Compound	Symmetry	Case	Method	Remark	Result
monoclinic zirconia	P21/c	carbon-on-oxygen substitution next to interstitial fluorine	hybrid DFT (HSE06)	C_O–F_i(+4) can rearrange into a lower defect; C_O–F_i can rearrange into a lower defect; shallow levels aren't counted	q_max (most positive stable charge) 4 e
zircon-type hafnium silicate	-	titanium-on-hafnium substitution next to an yttrium-on-hafnium substitution	hybrid DFT (HSE06)	shallow levels aren't counted	q_max (most positive stable charge) 1 e; most negative stable charge state -3 e